How well do first-principles methods describe Cu2SnS3 (P1)?

Density
- expt.: 4.75 g/cm³ (mohite, calculated from cell, X-ray)
- calculated, r²SCAN+rVV10: 4.79 g/cm³